MACE-MPA-0 (machine-learned potential) run on orthorhombic Pt7Co2 in No. 69 finished: shear modulus (Hill average) = 85.66 GPa, Young's modulus (Hill average) = 231.2 GPa, Poisson's ratio (Hill average) = 0.349, longitudinal speed of sound in a polycrystal = 4.473 km/s, transverse speed of sound in a polycrystal = 2.152 km/s, elastic Debye temperature = 293.4 K